NbCo2Si (Fm-3m) | vdW-DF2 | reflectance (589 nm) 55.78 % | n(589 nm) 4.988 | extinction coefficient κ (λ = 589 nm) 3.043 | n(193 nm) 1.750 | extinction coefficient κ (λ = 193 nm) 2.514
Sr5Cd (P4/mmm) | DFT (PBEsol) | lowest zone-centre optic mode frequency (negative when imaginary) 36.66 cm-1
ordered Fe5Sn0.5Si0.5 (C2/m) | DFT (PBEsol) | DOS within ~0.4 eV of E_F 0.854 states/eV per atom | spin polarization near E_F 9.08 % | maximum spin magnetic moment on a single atom 2.332 μB
AgCu2BiSe4 (I-42m) | PBEsol+D3(BJ) (remark: doubtful: it includes the strain energy of another functional's geometry) | enthalpy of formation -0.01 eV/atom